Calculated properties

HISS run on La4SbSe2S in Imma finished: calculated energy gap = 0.00 eV
DFT-HSE06 run on HgSb₂ in I4₁/amd, #141 finished: calculated energy gap = 0.00 eV
HSE12s run on PdBaGeSi₂ in I4mm, #107, (100) surface, 4.4 Å film finished: calculated energy gap = 0.00 eV
BEEF-vdW run on TiNb3Ga2, (010) film, about 13 Å thick (on the ordered crystal's own axes) finished: calculated energy gap = 0.00 eV
DFT-r2SCAN run on Sn₂CuSr, (001) thin film, about 9 Å thick, with Ge for the outermost Sn finished: calculated energy gap = 0.00 eV
DFT-r2SCAN run on NiTeS in P3m1, #156 finished: calculated energy gap = 0.00 eV
HSEsol run on Pt₂SSe₃ in Cm, #8, two-dimensional crystal, 1 layer finished: calculated energy gap = 1.94 eV
PBEsol+D3(BJ) run on CuGeNO in Pmc21, (010) surface, 13.5 Å film finished: calculated energy gap = 0.57 eV
DFT-PBEsol run on ScNi2Ge3 in I4/mmm, (101) surface, 7.7 Å film finished: calculated energy gap = 0.00 eV
WC run on RbO₂F₂ in C2/m, #12 finished: calculated energy gap = 0.00 eV
DFT-r2SCAN run on HfTaGe in I4/mmm, (100) surface, 7.7 Å film finished: calculated energy gap = 0.00 eV
DFT (LDA) run on Bi₂PbPo₄ in R3̄m, #166 finished: calculated energy gap = 0.00 eV
N12 run on InPtTh in P6̄2m, #189, (101̄0) surface, 6.5 Å film finished: calculated energy gap = 0.00 eV
DFT-HSE06 run on AuRhLa₃, (110) thin film, about 12 Å thick (on the ordered crystal's own axes), with Lu for the outermost La finished: calculated energy gap = 0.00 eV
PBEsol+SOC run on CuAuRb₂Te₂, (100) thin film, about 8 Å thick (on the ordered crystal's own axes) finished: calculated energy gap = 1.11 eV
DFT-HSE06 run on MgCu2GeSe4 in I-42m, (100) surface, 8.6 Å film finished: calculated energy gap = 1.63 eV
DFT-HSE06 run on SrPdF6 in R-3m, (11-20) surface, 10.9 Å film finished: calculated energy gap = 4.01 eV
WC run on RhMn₅ in P6̄2m, #189, (101̄0) surface, 15.1 Å film finished: calculated energy gap = 0.00 eV
HSE06@PBE run on Ba₂Se₃S in P1, #1 finished: calculated energy gap = 1.41 eV
DFT (LDA) run on AlInTe₃ in P2₁/c, #14 finished: calculated energy gap = 0.70 eV
HISS run on AuAgK₂Se₂ in Amm2, #38 finished: calculated energy gap = 0.93 eV
HISS run on HgCd₃Se₄ in Pmn2₁, #31 finished: calculated energy gap = 1.47 eV
HSE03 run on YNi2Cu4, (101) film, about 8 Å thick (on the ordered crystal's own axes) finished: calculated energy gap = 0.00 eV
DFT-PBEsol run on MgNa₄Si₂Se₆ in C2, #5 finished: calculated energy gap = 2.76 eV [experimental value: band gap = 2.85 eV (monoclinic)]
HSEsol run on SnSeTe in C2, #5 finished: calculated energy gap = 0.84 eV
DFT-r2SCAN run on Sn₅GaFe₈Ge₂ in I4/mmm, #139 finished: calculated energy gap = 0.00 eV
HISS run on PdPt₂Ta in Pmmn, #59 finished: calculated energy gap = 0.00 eV
HSEsol run on BiCuBaSe₃ in P2₁/m, #11 finished: calculated energy gap = 1.43 eV
DFT-HSE06 run on Si₄GeCSn₂ in Pm, #6 finished: calculated energy gap = 0.00 eV
AM05 run on BiVO4 in C2, (100) surface, 9.5 Å film finished: calculated energy gap = 2.38 eV
DFT-HSE06 run on RbEuS2 in R-3m (remark: doubtful) finished: calculated energy gap = 1.14 eV
DFT-HSE06 run on NbTi₅ in Amm2, #38, (010) surface, 4.9 Å film finished: calculated energy gap = 0.00 eV